Computed values

With r2SCAN+D3(BJ), we obtain for HfSnPtS<sub>2</sub>Se<sub>4</sub> in Cm (remark: doubtful) a harmonic average of the effective mass of holes over crystal directions of 0.904 m0.

Calculations on Li<sub>2</sub>BaSiSSe<sub>3</sub> in Cm with HSE12s yield a harmonic average of the effective mass of holes over crystal directions of 0.706 m0.

With SCAN, we obtain for K<sub>2</sub>NaLiTe<sub>2</sub> in P-4m2 (remark: doubtful) a harmonic average of the effective mass of holes over crystal directions of 0.763 m0.

Calculations on Sr<sub>2</sub>SbBr in I4<sub>1</sub>/amd with r2SCAN+D4+SOC yield a harmonic average of the effective mass of holes over crystal directions of 0.443 m0.

Calculations on Na2HgF4 in C2/m with r²SCAN (remark: doubtful) yield a harmonic average of the effective mass of holes over crystal directions of 2.786 m0.

With GGA-PBEsol, we obtain for LiAg<sub>3</sub>Hg<sub>2</sub>Si<sub>2</sub>Se<sub>8</sub> in P1 (remark: doubtful: the gap is so narrow that the bands may be inverted) a harmonic average of the effective mass of holes over crystal directions of 0.200 m0.

Calculations on an atomically thin sheet of Al<sub>2</sub>S<sub>2</sub>Se in C2/m (1-layer) with HISS (remark: doubtful) yield a harmonic average of the effective mass of holes over crystal directions of 0.403 m0.

With r²SCAN, we obtain for Sc<sub>3</sub>AlTe<sub>6</sub> in R-3 a harmonic average of the effective mass of holes over crystal directions of 0.246 m0, a G<sub>VRH</sub> of 26.03 GPa, a Hill-averaged Young's modulus of 63.92 GPa, an elastic stiffness coefficient c<sub>11</sub> of 74.09 GPa, an elastic stiffness coefficient c<sub>12</sub> of 19.63 GPa and an elastic stiffness coefficient c<sub>13</sub> of 22.04 GPa.

Calculations on Ra<sub>2</sub>TeF<sub>2</sub> in I4/mmm with r²SCAN (remark: doubtful) yield a harmonic average of the effective mass of holes over crystal directions of 0.699 m0.

With r²SCAN, we obtain for InGa5PAs5 in Cm a harmonic average of the effective mass of holes over crystal directions of 0.122 m0.

Calculations on Ba<sub>4</sub>SiGeO<sub>8</sub> in Pm with GGA-PBEsol (remark: doubtful) yield a harmonic average of the effective mass of holes over crystal directions of 5.628 m0.

With TASK, we obtain for FrNa<sub>2</sub>SbS<sub>4</sub> in I-42m a harmonic average of the effective mass of holes over crystal directions of 1.745 m0.

Calculations on MgTl2SiTe4 in I-42m with r²SCAN yield a harmonic average of the effective mass of holes over crystal directions of 0.547 m0, a G<sub>VRH</sub> of 11.64 GPa, a Hill-averaged Young's modulus of 30.02 GPa, an elastic stiffness coefficient c<sub>11</sub> of 34.39 GPa, an elastic stiffness coefficient c<sub>12</sub> of 16.93 GPa and an elastic stiffness coefficient c<sub>13</sub> of 14.50 GPa.

With r²SCAN, we obtain for CdBe<sub>2</sub>HgTe<sub>4</sub> in I-42m a harmonic average of the effective mass of holes over crystal directions of 0.235 m0, a G<sub>VRH</sub> of 22.85 GPa, a Hill-averaged Young's modulus of 59.33 GPa, an elastic stiffness coefficient c<sub>11</sub> of 67.65 GPa, an elastic stiffness coefficient c<sub>12</sub> of 37.44 GPa and an elastic stiffness coefficient c<sub>13</sub> of 39.11 GPa.

Calculations on ordered Hg<sub>0.5</sub>Zn<sub>0.5</sub>S in Cm with GAM yield a harmonic average of the effective mass of holes over crystal directions of 0.314 m0.

With r²SCAN, we obtain for ordered Ba<sub>0.25</sub>Sr<sub>0.75</sub>S in P4/mmm a harmonic average of the effective mass of holes over crystal directions of 0.582 m0.